luzonite Ga₀.₇₅Al₀.₂₅As [No. 215], at 2 GPa by GFN1-xTB (tight binding) -> volume 22.7 Å³/atom
Hf3Si3N8 [R-3m] by PBE -> volume 11.0 Å³/atom
ordered Ge₀.₅Si₀.₅O₂ [No. 5] by vdW-DF -> energy of formation -2.25 eV/atom
AgIn [P4/mmm], +3% biaxial strain in the (110) plane by PBEsol+D3(BJ) -> density of states within about 0.2 eV of the Fermi level 0.348 states/eV per atom, mean Fermi velocity 11.92 10⁵ m/s
TaNbC [No. 156], +2.4% uniaxial strain along [1-100], other dimensions held by PET-OMAD-S (machine-learned potential) -> energy relative to the unstrained cell 8.880 meV/atom, uniaxial stress, positive in tension 8.413 GPa
Ti₃MoSi₈ [No. 21] by CHGNet 0.3.0 (machine-learned potential) -> volume 14.0 Å³/atom
CsBa₂AsCl₂ [No. 187], +1.5% uniaxial strain along [11-20] by MACE-MPA-0 (machine-learned potential) -> lowest optical phonon at the zone centre (negative if imaginary) 29.96 cm⁻¹
gamma-SnF2 [P41212], +4.5% uniaxial strain along [001], other dimensions held by PBEsol -> hole mass (harmonic mean over directions) 1.605 m_e, energy relative to the unstrained cell 1.925 meV/atom, uniaxial stress, positive in tension 1.242 GPa